r2SCAN+rVV10 run on GeSe2 glass, one Kr atom (remark: not checked against measurements; a learned potential made the glass; in some cells counted from a lower form of the glass, or one of the path's saddles is unconfirmed, so the barrier may be too low) finished: median of ETS − E_min for diffusion over 5 cells (TS: highest point of the easiest path through the glass, min: lowest-energy site) = 1.09 eV, migration energy Em including zero-point energy (highest point of the easiest path across the glass, relative to the most stable site, 5-cell median) = 1.09 eV
hybrid DFT (HSE06) run on monoclinic ZrO2 in P21/c, Ta on Zr's site next to interstitial H, charge -1, spin 1/2, about C1 symmetry, nucleus: O with 3 Zr at 2.15 to 2.20 Å, 1 H at 2.25 Å and 1 Ta at 2.25 Å, 2.25 Å from the atom with the most spin finished: principal component of A(¹⁷O) with the smallest absolute value = -2.38 MHz, principal component of A(¹⁷O) with the second-largest magnitude = 3.36 MHz, largest-magnitude principal value of the ¹⁷O hyperfine tensor = 5.63 MHz, core-polarization contribution to the ¹⁷O isotropic hyperfine coupling constant = 0.19 MHz
HSE06 ΔSCF on r2SCAN+rVV10 geometries run on a-SiO2 (4.1 F/nm²), C atom (bonded to 3 H and C; one of 2 alike) of intact adsorbed Hf(MeCp)2Me(OMe), adsorption density 0.69 nm⁻² (remark: not checked against measurements; one small patch, and a learned potential made the glass; the surface is metastable, as it has a lower form; partly dissociated, with a bond stretched by over 18%) finished: core-level C 1s binding-energy shift (relative to C bonded to 3 H and C in gaseous Hf(MeCp)2Me(OMe)) = 0.25 eV
r2SCAN ΔSCF run on orthorhombic Hf0.5Zr0.5O2 between TiN(111) electrodes, Ti atom (bonded to 3 N at 2.04 to 2.13 Å, 1 O at 2.25 Å and 1 Si at 2.57 Å; bonded to the added Si; in the electrode's outer plane that the polarization points towards) at Si on Zr's site (2.1 Å into the orthorhombic Hf0.5Zr0.5O2 from the electrode's outer plane that the polarization points towards) in a stack (remark: atoms' shifts narrowly missed their lab check; one small model of the interface; includes a wider rearrangement of the stack; atoms move off their sites; the stack's own moments are left out) finished: Ti 2p CLS vs. the same atom with the defect absent = -0.35 eV
hybrid DFT (HSE06) run on vacant Si site near the interface of SiO2 on 4H-SiC(1-100), 0.2 Å deep in the 4H-SiC at interface 2, bonded to 3 C atoms and 1 O atoms (remark: one site in one model; this method missed its lab check) finished: effective correlation energy U for defect charge q = -3 = 0.55 eV
LAK on r2SCAN geometries run on a-GaZnO (Ga:Zn = 1:2), Zn atom (bonded to 4 O; 2.95 Å from the defect) at interstitial H (charge -1; as a hydroxyl; nearest metals Zn at 2.4 Å, Zn at 2.4 Å, Zn at 2.7 Å, Zn at 2.9 Å and Ga at 3.3 Å) (remark: such values missed their lab check; a learned potential made the glass; metals trap two of the electrons, and in HSE06 such forms are almost never as stable as charge +1; includes a lasting rearrangement of the glass) finished: C_Q(⁶⁷Zn) = 18.4 MHz
DFT (r2SCAN) run on unsaturated bond on a C atom bonded to three Si atoms, close to the interface of Al2O3 on 4H-SiC(0001), 1.0 Å into the 4H-SiC from interface 2, the C face, (000-1), of 4H-SiC against Al2O3, total charge 0, reaction: C• + H2 → C-H + H (remark: one path at one site in one model; an end point may not be fully relaxed; the same calculation in HSE06 missed its lab check) finished: reaction energy from isolated reactants to isolated products = 0.51 eV
HISS run on tetragonal HfSiO4 in I4_1/amd, no. 141, titanium substitutional on hafnium, total magnetic moment 0 μB for q = 0 and 1 μB for q = -1 (remark: such values missed their lab check) finished: vertical transition energy for radiative electron capture, initial charge state 0 = 3.23 eV, vertical electron photoionization energy of the defect in charge state -1 = 5.33 eV, vertical emission energy for recombination of a valence band hole with the defect in charge state -1 = 2.88 eV, vertical photoionisation energy for hole release from charge state 0 = 4.98 eV